DFT results

A vacancy on O's site in monoclinic HfO2 (P21/c) (threefold O site, charge +2, no free-carrier scattering, 1e20 defects/cm³, axes a < b < c) was studied in r2SCAN + T-matrix and Boltzmann transport (remark: this method missed its lab check on dopants that give free carriers; the defect's scattering is probably a little low; the host's anharmonic force constants fit less well than usual; a lower structure may have been missed; this charge state may not be the stable one), where its lattice thermal conductivity along the a axis at 300 K equals 10.9 W/(m K), its b-axis lattice thermal conductivity κ<sub>lat</sub> at 300 K equals 11.9 W/(m K) and its phonon thermal conductivity normal to the (001) plane at 300 K equals 9.38 W/(m K).
An O atom (neighbours Ga at 1.85 Å (which has 4 O), Zn at 1.97 Å (5 O), In at 2.12 Å (5 O)) in amorphous InGaZnO4 (defect-free, quenched sample 3) was studied in r2SCAN ΔSCF (remark: not checked against measurements; a learned potential made the glass), where its oxygen 1s core-level binding energy minus its mean value in the film without defects equals -0.04 eV.
the reaction CHC* → C2* + H* on Ru(0001) precovered with 11.8 F per nm² (1.02 nm² cell) was studied in harmonic transition-state theory on RPBE//rev-vdW-DF2 (remark: the layer rearranges into a higher form than its reference, and a lower one may exist), where its base-10 logarithm of the forward reaction rate constant in s⁻¹ at 200 °C equals -8.0, its base-10 logarithm of the forward reaction rate constant in s⁻¹ at 300 °C equals -4.3, its base-10 logarithm of the forward reaction rate constant in s⁻¹ at 400 °C equals -1.7 and its log10 of the backward rate constant in site⁻¹ s⁻¹ at 300 °C and unit coverages equals 11.0.
The band of the Si-O stretch of O bonded to Hf and Si (mixed with the antisymmetric Hf-O stretch of O bonded to Hf and Si; the lower in wavenumber of 2 such; one mode per cell) at the reacting site after the step Hf-O-H* + SiCl4 → Hf-O-SiCl3* + HCl (earlier: HfCl4 binds at O-H and loses Cl as HCl, then H2O replaces the grafted group's Cl with OH, releasing HCl (three times)) on α-cristobalite SiO<sub>2</sub>(101) with a single-silanol density of 4.9 nm⁻² (1.6 nm² cell) was studied in r2SCAN+rVV10 (remark: such values missed their lab check in r2SCAN+rVV10; the product may have lower forms), where its harmonic wavenumber equals 999 cm-1 and its harmonic wavenumber ν̃ of the deuterated analogue (D instead of H) equals 999 cm-1.
Within hybrid DFT (HSE06), B on Si's site next to interstitial F in diamond cubic Si (Fd-3m) (in its lowest form at each charge) is found to have a formation energy change ΔE<sub>form</sub> of the defect in charge state 0 for a -1.5% hydrostatic change in cell volume of -48 meV, a formation energy change ΔE<sub>form</sub> of the defect in charge state 0 for a +1.5% hydrostatic change in cell volume of 44 meV, an E<sub>f</sub>(ε) − E<sub>f</sub>(0) for charge state q = 0, biaxial strain ε = -2% in the (001) plane, most favorable orientation of -95 meV, an E<sub>f</sub>(ε) − E<sub>f</sub>(0) for charge state q = 0, biaxial strain ε = +2% in the (001) plane, most favorable orientation of 51 meV, a strain-induced shift in formation energy for the lowest-energy defect orientation, uniaxial stress along [110], -1% strain, q = 0 of -67 meV and a strain-induced shift in formation energy for the lowest-energy defect orientation, uniaxial stress along [110], +1% strain, q = 0 of -33 meV.